Simulation summary

We ran PBEsol on the K-Hg compound KHg2 (Imma) and found that its calculated band-gap energy is 0.00 eV. In the lab, it shows a band gap of 0 eV (a metal, no gap).
We ran HSE06@PBE on the Cd2HgS2Se(11-20) surface (P3m1) (6.4 Å thin film) and found that its calculated band-gap energy is 2.11 eV.
We ran HSE06@PBE on the (010) surface of HfZrO4 (Pmmn) (3.6 Å film) and found that its calculated band-gap energy is 5.50 eV.
When Cs2LiSbI6 (Amm2) is calculated with PBE, the calculated band-gap energy is 0.00 eV.
When YInScAlN4 (Cm) is calculated with HSEsol, the calculated band-gap energy is 2.71 eV.
We ran PBE on potarite (PdHg) (P4/mmm) and found that its calculated band-gap energy is 0.00 eV.
We ran SCAN on HfSn5C6 (P31m) and found that its calculated band-gap energy is 1.82 eV.
We ran PBE on the B2 MgPd(110) surface (9.0 Å thin film) and found that its calculated band-gap energy is 0.00 eV.
We ran HSE06@PBE on the Ge2Si(100) surface (C2/m) (12.0 Å thick hydrogen-passivated film) and found that its calculated band-gap energy is 1.55 eV.
When a 2D form of Mo2WSeS5 is calculated with HSE06, the calculated band-gap energy is 2.20 eV.
We ran HSE06 on the (100) surface of Cs2CuNbSe4 (Fddd) (4.3 Å film) and found that its calculated band-gap energy is 0.00 eV.
When Li3GaAl2O6 (C2/m) is calculated with PBE+D3(BJ), the calculated band-gap energy is 5.01 eV.